formula  symmetry  case  method  remark  result  measured
Cs2WCl4I2  No. 139  -  OFR2  doubtful: it includes the strain energy of another functional's geometry  ΔHf -1.33 eV/atom  -
LiMnBi  P4/nmm  -  DFT (PBEsol)  not the ground state  B0 32 GPa  -
Mn2Rh3Bi  No. 164  -  PET-OMat-S (machine-learned potential)  -  lowest zone-centre optic mode frequency (negative when imaginary) 108.0 cm-1  -
Al2SSe2  No. 109  P = 2 GPa  r2SCAN meta-GGA  -  mean atomic volume 25.7 A^3/atom  -
Sr2RhFeSi2  No. 115  -  PBEsol+DMFT  -  largest long-lived d-shell local moment in the paramagnetic state 0.315 μB; largest instantaneous d-electron local moment 1.722 μB; m*/m_band 1.178  -
YLuO3  R-3c  -  SCAN  -  CBM effective mass 0.48 m_e  -
LiGaCl4  No. 82  -  HSE06 hybrid DFT  -  mean atomic volume 29.4 A^3/atom  -
RbKMgSnTe4  No. 23  -  HSE06 hybrid DFT  -  a 7.356 Å; b 8.859 Å; c lattice constant 8.893 Å; density 4.458 g cm⁻³; average nearest-neighbor distance 3.003 Å  -
Sc2RuAu  No. 225  -  vdW-DF-C09  -  c44 64.11 GPa; Poisson's ratio (Voigt–Reuss–Hill average) 0.379; polycrystalline longitudinal sound velocity 4.686 km s⁻¹; isotropic aggregate VS 2.072 km s⁻¹; Debye temperature derived from elastic moduli 269.9 K  -
Hf6MoCu  No. 47  -  r2SCAN meta-GGA  -  mean atomic volume 19.9 A^3/atom  -
MgPtNiIn  F-43m  at 2 GPa  r2SCAN meta-GGA  -  density of states N(E) averaged over approximately EF ± 0.2 eV 0.494 states/eV per atom; mean Fermi speed 6.904 10⁵ m/s  -
Ti5Ni3Pd3Al  No. 44  P = 12 GPa  MS-PBEl  -  density of states N(E) averaged over approximately EF ± 0.4 eV 0.985 states/eV per atom  -
HfPd9Ga2  No. 123  using the HfPd9Sn2 cell parameters  BEEF-vdW  -  density of states N(E) averaged over approximately EF ± 0.4 eV 0.690 states/eV per atom  -
AgScF4  P4/mmm  -  DFT-LDA  -  ΔHf -3.08 eV/atom  -
ZnAl2S4  No. 164  -  MGGAC  -  CBM effective mass 0.60 m_e  -
InTa3Bi5  P6/mmm  -1% biaxial strain in the (10-10) plane  DFT-LDA  -  density of states N(E) averaged over approximately EF ± 0.2 eV 0.521 states/eV per atom  -
CsVSb  No. 129  -  SevenNet-l3i5 (machine-learned potential)  -  ΔHf -0.23 eV/atom  -
ZrCu2Pb  No. 194  -  r2SCAN meta-GGA  -  density of states N(E) averaged over approximately EF ± 0.2 eV 0.229 states/eV per atom  -
In2Ge2Te7  No. 227  -  GAM  doubtful: it includes the strain energy of another functional's geometry  ΔHf 0.27 eV/atom  -
SbAlBP3  No. 44  -  rSCAN  -  calculated E_gap 0.00 eV  -
BeAg2GeS4  No. 82  -  HSE06 hybrid DFT  -  strong-absorption onset (α = 10 μm⁻¹) 3.525 eV; spectral reflectance at 589 nm 18.37 %; n at 589 nm 2.500; n at 193 nm 2.607; extinction coefficient κ (λ = 193 nm) 1.401  -
SnV2S2Se4  C2/m  -  rVV10  -  density of states N(E) averaged over approximately EF ± 0.2 eV 0.493 states/eV per atom  -
UNi4Al  No. 216  -  MACE-MPA-0 (machine-learned potential)  -  ΔHf -0.33 eV/atom  -
ZnSnAs2  No. 38  -  r2SCAN meta-GGA  -  ΔHf -0.22 eV/atom  ZnSnAs2 (I-42d): formation enthalpy -58.6 kJ/mol
hexagonal La2O2S  -  -  HSE06 hybrid DFT  -  calculated E_gap 4.09 eV  -
PdSn4  No. 68  +3% [100] uniaxial strain, lateral dimensions fixed  vdW-DF-C09  -  strain energy 7.727 meV/atom; uniaxial stress (tension positive) 3.109 GPa  -
Mg2Co2Ga3  No. 12  +1% (001) biaxial strain  r2SCAN meta-GGA  -  a 9.453 Å; b 3.764 Å; c lattice constant 6.588 Å; density 5.824 g cm⁻³; average nearest-neighbor distance 2.452 Å; shortest Ga–X distance (X in the first shell) 2.331 Å  -
KNbS2  P-6m2  -  HSE06 hybrid DFT  -  B0 78 GPa  -
Sr2NiCuP2  No. 187  -  LAK  -  calculated E_gap 0.00 eV  -
Ca4GeTe2S3  C2  -  r2SCAN0  -  calculated E_gap 3.41 eV  -
AgCu4CoSn2  Pmm2  +2% biaxial strain in the (010) plane  r2SCAN meta-GGA  -  a 4.396 Å; b 5.561 Å; c lattice constant 4.972 Å; density 8.994 g cm⁻³; average nearest-neighbor distance 2.631 Å; shortest Sn–X distance (X in the first shell) 2.705 Å  -
BeCdSnO4  No. 82  -  DFT (PBEsol)  without LO-TO splitting  highest-frequency Γ mode without LO–TO splitting 763 cm-1  -